Calculated properties

Compound  Space group  System  Functional  Result
ZrMnSi2  Immm  (011) surface, ending in half a plane of Si over Mn and, on the other side, ending in half a plane of Si over Zr  r²SCAN  mean specific surface energy 2.08 J/m2; mean direction-averaged surface stress (tensile positive) 1.0 N/m
CuIn$_2$AsSe$_2$  I$\bar{4}$m2  (103) surface, half a plane of CuIn$_2$ termination above Se  r2SCAN+rVV10  mean specific surface energy 0.85 J/m2; mean direction-averaged surface stress (tensile positive) 1.0 N/m
CaIr$_2$P$_2$  P3$_2$21  (10$\bar{1}$0) surface, P termination above Ir and, on the other side, P termination above Ca  r²SCAN  mean specific surface energy 1.36 J/m2; mean direction-averaged surface stress (tensile positive) 1.5 N/m
Sc$_5$Si$_2$Te  I4/mcm  (101) surface, Sc termination above Sc and Si and, on the other side, Sc termination above Si  r²SCAN  mean specific surface energy 1.34 J/m2; mean direction-averaged surface stress (tensile positive) 0.7 N/m
SnGe$_7$Te$_8$  R3m  (01$\bar{1}$5) surface, 4 Te termination above 3 Ge and, on the other side, 4 Ge termination above 4 Te  r2SCAN+rVV10  mean specific surface energy 0.37 J/m2; mean direction-averaged surface stress (tensile positive) 0.3 N/m
La$_{14}$MgIn  P4/mmm  (100) surface, 4 La termination above La$_3$In and, on the other side, La$_3$Mg termination above 4 La  r²SCAN  mean specific surface energy 0.83 J/m2; mean direction-averaged surface stress (tensile positive) 0.7 N/m
C14 ZrAl$_2$  -  (0001) surface, 3 Al termination above Zr and, on the other side, Zr termination above Al  r²SCAN  mean specific surface energy 1.67 J/m2; mean direction-averaged surface stress (tensile positive) 1.6 N/m
D03 LaMg$_3$  -  (111) surface, half a plane of Mg termination above La and, on the other side, half a plane of Mg termination above Mg and Mg  r²SCAN  mean specific surface energy 1.00 J/m2; mean direction-averaged surface stress (tensile positive) 0.6 N/m
orthorhombic TiPd martensite  -  (101) surface, Pd termination above Pd and, on the other side, Ti termination above Ti  r²SCAN  mean specific surface energy 1.94 J/m2; mean direction-averaged surface stress (tensile positive) 0.6 N/m
Sc$_6$NiTe$_2$  P$\bar{6}$2m  (11$\bar{2}$0) surface, 2 Sc termination above NiTe$_2$ and, on the other side, Sc termination above 2 Sc  r²SCAN  mean specific surface energy 0.98 J/m2; mean direction-averaged surface stress (tensile positive) 0.5 N/m
LaScRh$_2$Ga$_2$  P$\bar{3}$m1  (10$\bar{1}$0) surface, LaSc termination above RhGa and, on the other side, RhGa termination above RhGa  r²SCAN  mean specific surface energy 1.60 J/m2; mean direction-averaged surface stress (tensile positive) 0.9 N/m
Ca$_2$ZnSi$_3$  Fmmm  (001) surface, 2 Ca termination above ZnSi and, on the other side, ZnSi termination above 2 Si  r²SCAN  mean specific surface energy 1.15 J/m2; mean direction-averaged surface stress (tensile positive) 0.4 N/m
Ba$_2$SrWO$_6$  I4/m  (001) surface, SrWO$_4$ termination above O and, on the other side, O termination above 2 Ba  r²SCAN  mean specific surface energy 0.87 J/m2; position of filled surface states above the valence band edge 0.48 eV; mean direction-averaged surface stress (tensile positive) 0.8 N/m
CaAu$_4$Si$_2$  Cmmm  (001) surface, Au$_2$Si$_2$ termination above CaAu$_2$ and, on the other side, CaAu$_2$ termination above Au$_2$Si$_2$  r²SCAN  mean specific surface energy 0.93 J/m2; mean direction-averaged surface stress (tensile positive) 2.5 N/m
Sc$_2$CoAl$_8$  P4/mmm  (001) surface, ScAl termination above 2 Al and Co and, on the other side, 2 Al termination above ScAl, 2 Al and Co  r²SCAN  mean specific surface energy 1.43 J/m2; mean direction-averaged surface stress (tensile positive) 1.8 N/m
pseudocubic Si$_3$P$_4$  P$\bar{4}$3m  (100) surface, Si termination above 2 P and, on the other side, 2 P termination above 2 Si  r²SCAN  mean specific surface energy 0.83 J/m2; bulk CBM minus lowest unoccupied surface-state energy 0.10 eV; mean direction-averaged surface stress (tensile positive) 1.1 N/m